Cs4MnFe3O8 in #5
functional: HSE06
magnetic moment per atom: 0.00 μB per atom

GaAlN2 in #26
functional: r²SCANh
magnetic moment per atom: 0.00 μB per atom

Mg6SbAs3 in #206
functional: r²SCANh
magnetic moment per atom: 0.00 μB per atom

Fe6IrPd4Pt in #123
functional: r²SCAN
remark: the magnetic order is undecided
magnetic moment per atom: 1.80 μB per atom

Mn2VS4 in P2/m
functional: r²SCAN+rVV10
remark: the magnetic order is undecided
magnetic moment per atom: 0.07 μB per atom

Ti2In in #194
functional: GGA-PBEsol
magnetic moment per atom: 0.00 μB per atom

LuY5Cu6Ge6 in P31m
functional: r²SCAN+rVV10
magnetic moment per atom: 0.00 μB per atom

Ta5W2Fe6 in R-3m
functional: r²SCAN
magnetic moment per atom: 0.00 μB per atom

NbWCo2 in #129
functional: r²SCAN
magnetic moment per atom: 0.06 μB per atom

CoSiTe4 in #123
functional: r²SCAN+rVV10
magnetic moment per atom: 0.00 μB per atom

LiHg2FeTe4 in #121
functional: r²SCAN+rVV10
magnetic moment per atom: 0.00 μB per atom

La3Fe2Si4 in #38
functional: r²SCAN
remark: the magnetic order is undecided
magnetic moment per atom: 0.00 μB per atom

W3MnSi8 in #123
functional: r²SCAN
remark: the magnetic order is undecided
magnetic moment per atom: 0.08 μB per atom

Li4TiMo12S16 in #2
functional: r²SCAN
magnetic moment per atom: 0.00 μB per atom

Mn3Fe3Ge2B in #189
functional: r²SCAN
magnetic moment per atom: 1.77 μB per atom

Tl2SnS2 in #164
functional: GGA-PBEsol
magnetic moment per atom: 0.00 μB per atom

MgV2S3 in #194
functional: r²SCAN
magnetic moment per atom: 0.00 μB per atom

Co2FeRuS5 in #12
functional: r²SCAN+rVV10
magnetic moment per atom: 0.06 μB per atom

FeCN4H7S in #2
functional: r²SCAN+rVV10
magnetic moment per atom: 0.00 μB per atom

GaTiSbO6 in #162
functional: r²SCAN+rVV10
magnetic moment per atom: 0.00 μB per atom

Sr5VSb4 in #36
functional: r²SCAN
remark: the magnetic order is undecided
magnetic moment per atom: 0.30 μB per atom

Ni3As2 in #187
functional: r²SCAN+rVV10
magnetic moment per atom: 0.00 μB per atom

ScMo2 in #129
functional: r²SCAN
magnetic moment per atom: 0.00 μB per atom

CoPd2Se2 in #72
functional: r²SCAN
magnetic moment per atom: 0.00 μB per atom